Simulation summary

* RuP$_{3}$O$_{9}$ (space group P2$_{1}$/c): DFT-HSE06 computed band-gap energy 2.40 eV
* ThGa (space group Pnma): DFT-r2SCAN stiffness matrix element C$_{11}$ 133 GPa, stiffness matrix element C$_{12}$ 53.9 GPa, stiffness matrix element C$_{13}$ 56.4 GPa, stiffness matrix element C$_{22}$ 130 GPa, stiffness matrix element C$_{23}$ 40.9 GPa, stiffness matrix element C$_{33}$ 153 GPa
* Tl3Cr2ZrSe6 (space group C2/m): r²SCAN+rVV10 abs(m$_{spin}$) on Cr (SOC) 3.11 Bohr magnetons, net μ$_{spin}$ (SOC) 6.95 μB per formula unit
* Ta$_{5}$Mo (space group C2/m): DFT-r2SCAN tantalum 5d density of states at the Fermi energy per eV per tantalum atom 0.93, molybdenum 4d density of states at the Fermi energy per eV per molybdenum atom 0.67
* Sr$_{4}$Au$_{3}$Al (space group Pmm2): DFT-r2SCAN bandwidth of hyperbolic dispersion 0.00 eV, average interband ε₂ between 800 and 2500 nm 29
* HgSb$_{4}$Se$_{7}$ (space group P$\bar{3}$m1): r²SCAN with spin–orbit coupling spin splitting ΔE$_{VB}$ 0.00 meV, valence-band spin-splitting coefficient α 0.00 eV Å, SOC-induced conduction-band spin splitting 0.00 meV, SOC-induced spin-splitting parameter α (conduction band) 0.00 eV Å
* Ni$_{3}$Pt$_{2}$Ga$_{8}$ (space group Cmmm): DFT-r2SCAN N(E$_{F}$) with SOC 0.37 per eV per atom
* K$_{2}$GeTeS$_{2}$ (space group C2/m): r²SCAN+rVV10 m$_{e}$*[010] 0.78 m_0, electron effective mass m$_{e}$* at 16° from the (001) normal 0.79 m_0, electron m* at 16° relative to the a axis 1.6 m_0
* Pd3HgH (space group Pm-3m): DFT-r2SCAN palladium 4d density of states at the Fermi energy per eV per palladium atom 0.74, mercury 5d density of states at the Fermi energy per eV per mercury atom 0.051, hydrogen 1s density of states at the Fermi energy per eV per hydrogen atom 0.10
* AgAu$_{3}$Al (space group P2$_{1}$/c): DFT-r2SCAN nearest-neighbour bond length d(Au–Al) 2.56 Å, nearest-neighbour bond length d(Ag–Al) 2.79 Å
* Mn$_{2}$NiPtSb$_{2}$ (space group R3m): DFT-r2SCAN μ_Ni 0.21 Bohr magnetons, μ_Pt 0.07 Bohr magnetons
* La$_{3}$Rh$_{2}$Ir$_{7}$ (space group R$\bar{3}$m): DFT-r2SCAN computed band gap with SOC 0.00 eV
* ScCu$_{4}$Zn$_{4}$ (space group I4/mmm): DFT-r2SCAN imaginary dielectric function ε$_{2}$ (interband only) at 0.5 eV 73, imaginary dielectric function ε$_{2}$ (interband only) at 0.75 eV 53, imaginary dielectric function ε$_{2}$ (interband only) at 1 eV 39, imaginary dielectric function ε$_{2}$ (interband only) at 1.25 eV 32, imaginary dielectric function ε$_{2}$ (interband only) at 1.5 eV 25, imaginary dielectric function ε$_{2}$ (interband only) at 2 eV 17
* GdPtF$_{7}$ (space group P2$_{1}$/c): DFT-r2SCAN density of states effective mass for electrons 8.9 m_0, effective DOS N$_{c}$ (T = 300 K) 6.6e+20 cm^-3, gap to the next-higher conduction band in the same spin channel 0.00 eV, m$_{h}$* 8.8 m_0, m*$_{DOS}$,h 15 m_0, effective density of states in the valence band at 300 K 1.4e+21 cm^-3
* ScRh$_{2}$PdB (space group P4/mmm): DFT-r2SCAN electronic density of states at the Fermi level N(E$_{F}$) 0.040 per eV per atom
* quadruple perovskite Cr4Cu3CeO12: r²SCAN+U bulk elastic modulus 228 GPa